First-principles data

Ti(SeO3)2 (P21/c), interstitial H, in the growth that favours it most by r2SCAN with HSE06 band edges => defect formation energy E^f for a mid-gap Fermi level 0.09 eV
GeSi3O8 (P3221, No. 154), N incorporated on the O sublattice (N_O), Wyckoff position 6c at (0.06, 0.85, 0.56), growth conditions giving the defect its lowest formation energy by r2SCAN with HSE06 band edges (remark: further charges may be stable) => defect formation energy E^f for a mid-gap Fermi level 3.12 eV
Sr2CuGaO3S (P4/nmm), interstitial H, in the growth that favours it most by r2SCAN with HSE06 band edges => defect formation energy E^f for a mid-gap Fermi level 1.81 eV
Pb4O(BO3)(PO4) (P21/c), N on O's site, site 4e at 0.21 0.72 0.16, in the growth that favours it most by r2SCAN with HSE06 band edges (remark: further charges may be stable) => defect formation energy E^f for a mid-gap Fermi level 2.42 eV